First-principles data

the reaction C2* → 2 C* on Ni-terminated δ-Ni2Si(100) (axes b < a < c) was studied in optB88-vdW//rev-vdW-DF2 (remark: the same calculation in rev-vdW-DF2 missed its lab check; the surface itself rearranges), where its activation energy (E_a) relative to the adsorbed reactant state equals 2.26 eV.
Within DFT (LDA), Mg-substituted wurtzite ZnO (33.3% cation-site substitution) (stress-free, one quasi-random Zn32Mg16O48 cell) (remark: not checked against measurements) is found to have a longitudinal bulk acoustic wave velocity along the c axis, open circuit of 6.89 km/s.
A Ga atom (bonded to 5 O; 3.71 Å from the defect) at an O vacancy holding one H (charge +1; as H on metal; the missing O was bonded to 1 In and 2 Ga; nearest metals Ga at 1.9 Å, In at 2.5 Å, Ga at 2.9 Å, Ga at 2.9 Å and Ga at 3.3 Å) in amorphous InGaZnO_x (In/Ga/Zn molar ratio 1/4/1) was studied in DFT-r2SCAN (remark: such values missed their lab check; a learned potential made the glass; the sign means little, as η is near 1), where its ⁷¹Ga quadrupolar coupling constant C_Q equals 13.6 MHz and its η_Q equals 0.92.
Within DFT-r2SCAN, rock-salt ScSb (Fm-3m) (r2SCAN structure) (remark: without dispersion, so weakly bound layers or chains may lie too far apart) is found to have an average Fermi velocity of 7.03 ×10⁵ m/s.
The reaction N(surface) + 3 HCl(g) → 3 Cl(surface) + NH3(g) on initially bare β-Si3N4(10-10), after replacing 1.5 N per nm² by 3 Cl each (1.32 nm² cell) was studied in r2SCAN+rVV10 (remark: not checked against measurements; a rebuilt layer, which a real surface needn't reach), where its average reaction energy from zero to this coverage equals -5.80 eV and its average reaction energy from 0.8 per nm² to this coverage equals -4.33 eV.
The reaction Si-Si + NH3 → Si-NH2 + H-Si of one molecule with one Si-Si bond in amorphous hydrogenated silicon carbide (a-SiC:H) containing 42 at.% hydrogen (Si40C44H60 model) (at one 2.47 Å bond picked for a low transition state, with the attacked Si bonded to 3 C and 1 Si, and the leaving Si to 3 C and 1 Si at angles of 101°, 110° and 119° to the bond) was studied in transition-state theory on r2SCAN+rVV10 (remark: not checked against measurements; the glass is a bond-switching model; no tunnelling or back reaction), where its log10 of the attempt frequency in s⁻¹ at 900 °C, including the zero-point energy factor equals 13.3.
Within PBE0-D3(BJ), the gas-phase reaction Ge(NMe2)4 + H2O → Ge(NMe2)3(OH) + HNMe2 (remark: not checked against measurements) is found to have a heat of reaction at 298 K (ΔH, negative if exothermic) of -20.8 kJ mol⁻¹ and a reaction entropy at a temperature of 298 K and a pressure of 1 bar of 50 J/(mol K).
Within ωB97M-V/SMD//B3LYP-D4 with no outer waters and a literature proton hydration energy, the aqueous half-reaction [MoO(OH)2(H2O)3]⁺ + e⁻ ⇌ [Mo(OH)4(H2O)2] (remark: this method missed its lab check; the method's mean absolute error on like measurements is 0.49 V) is found to have a standard-state reduction potential referenced to SHE of -0.19 V.
Within HSE06 on r2SCAN geometries, a Ga atom (bonded to 4 O; 2.84 Å from the defect) at interstitial H (charge +1; as a hydroxyl; nearest metals Ga at 2.4 Å, Zn at 2.5 Å, Ga at 2.7 Å, Ga at 2.8 Å and Zn at 2.8 Å) in a-GaZnO (Ga:Zn = 2:1) (remark: such values missed their lab check; a learned potential made the glass) is found to have a ⁷¹Ga quadrupolar coupling constant C_Q of -22.5 MHz.
Within rev-vdW-DF2, Al(N(CH3)2)2(CH3) adsorbed on Al-terminated γ-TiAl(110) is found to have a ΔZPVE on adsorption of 0.06 eV, a net Bader charge of the adsorbate of -0.89 e, a ΔWF on adsorption, 1.37 nm² per adsorbate of -0.56 eV and a highest harmonic vibrational frequency of the adsorbate of 3007 1/cm.
The reaction Si-O + HCl → Si-Cl + H-O of one molecule with one Si-O bond in methyl-terminated OSG (SiCOH) with Me/Si ≈ 0.67 (Si27C18O45H54 cell) (at one 1.65 Å bond picked for a low transition state, with the attacked Si bonded to 3 O and 1 C, and the leaving O to 2 Si at an angle of 127° to the bond) was studied in transition-state theory on r2SCAN+rVV10 (remark: not checked against measurements; the glass is a bond-switching model; rough, as the saddle's unstable mode wasn't resolved; no tunnelling or back reaction), where its log10 of the attempt frequency in s⁻¹ at 900 °C, including the zero-point energy factor equals 11.8.
the Cl_O defect in amorphous Ga2O3 (at an O site originally bonded to Ga at 1.81 Å, Ga at 1.89 Å, Ga at 1.90 Å, Fermi level at the conduction band minimum, against ½Cl2 and ½O2) was studied in DD-PBE0 (remark: a learned potential made the glass; not checked against measurements; one site in one model; the ion has left its site, so it's more like an interstitial near a neutral vacancy), where its E_form, charge state -1 equals 2.35 eV.
Within RPBE on rescaled r2SCAN geometries, a freestanding nanowire (growth direction [111], diameter 0.75 nm) of CoSi (P213) (32 atoms per repeat, as Co16Si16) (remark: not checked against measurements; partly reconstructed from the ideal cut) is found to have a formation energy per atom relative to the parent bulk crystal at 0 K of 0.821 eV per atom and a surface excess energy based on nominal area at 0 K of 2.27 J/m2.
the gas-phase dissociative electron attachment e⁻ + ZrMeCl → ZrCl + CH3⁻ was studied in CCSD(T)//ωB97X-D3(BJ) (remark: not checked against measurements; a ground state's spin is unsure), where its thermochemical threshold at 0 K equals 3.12 eV.
Within LAK with a full core hole on r2SCAN geometries, an O atom (of a hydroxyl; neighbours Ga at 1.88 Å (which has 4 O), Ga at 2.12 Å (5 O), In at 2.39 Å (6 O); H at 0.999 Å; 1.0 Å from the defect) at interstitial H (charge +1; as a hydroxyl; nearest metals Ga at 2.3 Å, Ga at 2.3 Å, Ga at 2.5 Å, Ga at 2.9 Å and In at 3.2 Å) in a-InGaO (In:Ga = 1:1) (1 eV broadening, energy scale calibrated to ZnO's measured peak) (remark: such values missed their lab check; a learned potential made the glass) is found to have an O K-edge onset energy (σ = 0.25 Mb) of 533.91 eV, a normalized first moment of the O K-edge XAS spectrum over 528–548 eV of 539.81 eV, a location of the 1st of 3 maxima in the O K-edge absorption cross-section of 535.5 eV, an O K-edge XAS peak position (peak 2 of 3) of 538.0 eV and an E_peak (O K-edge absorption, peak 3 of 3) of 540.1 eV.
Within DFT-PBEsol, Ca-substituted polar orthorhombic ZrO2 with Ca on 3.12% of cation sites and 1.56% of the O sites vacant to compensate it ((001) film at +1% biaxial strain, one quasi-random Zr31CaO63 cell) (remark: not checked against measurements) is found to have an average clamped static dielectric constant of 27.5, an out-of-plane static dielectric constant at fixed strain of 29.2, a one third of the trace of the optical dielectric tensor of 5.43, an ε_a at fixed strain (static, long axis) of 23.3, a static dielectric constant along b at fixed strain of 30.1 and a static relative permittivity ε_r along the polar c-axis at constant strain of 29.2.